When an inhibitor layer of methoxytrimethylsilane (bound by SiMe3(OMe) → SiC4H11O* + ½ H2) on clean (111) surface of copper (1.48 nm² cell) is calculated with optB88-vdW//r2SCAN+rVV10 (remark: r2SCAN+rVV10 missed its lab check on layers' densities and losses; this layer may not form), the reaction energy per additional molecule on increasing the coverage from 0 to 0.7 nm⁻² is 0.24 eV, the reaction energy per additional molecule on increasing the coverage from 0.7 to 1.3 nm⁻² is 0.04 eV and the reaction energy per additional molecule on increasing the coverage from 1.3 to 2 nm⁻² is 0.06 eV.